DFT results

compound  system  functional  remark  nuclear quadrupole coupling constant C_Q of ¹⁷O [MHz]
reduced-density amorphous InGaZnO$_4$ (ρ = 5.53 g cm⁻³)  O atom (bonded to 3 In and 1 Ga at 1.90 to 2.32 Å), defect-free, quenched sample 1  HSE06 on r²SCAN geometries  such values missed their lab check; a learned potential made the glass  -2.97